Simulation summary

When Pt₂YB (P6₂22, #180) (temperature: 1600) is calculated with PET-MAD, by classical dynamics at 300 K, the linear thermal expansion coefficient at 300 K from molecular dynamics with a universal interatomic potential is 8.8 10⁻⁶/K. When Ta₂ZrB₆ (P6/mmm, #191) (temperature: 1600) is calculated with PET-MAD, by classical dynamics at 300 K, the linear thermal expansion coefficient at 300 K from molecular dynamics with a universal interatomic potential is 9.3 10⁻⁶/K. When Mg₅SrP₄ (P3̄m1, #164) (temperature: 2400) is calculated with PET-MAD, by classical dynamics at 300 K, the linear thermal expansion coefficient at 300 K from molecular dynamics with a universal interatomic potential is 17.0 10⁻⁶/K. We ran PET-MAD, by classical dynamics at 300 K on Cu₂GeSeS₂ (Cmc2₁, #36) (temperature: 1200) and found that its linear thermal expansion coefficient at 300 K from molecular dynamics with a universal interatomic potential is 13.8 10⁻⁶/K.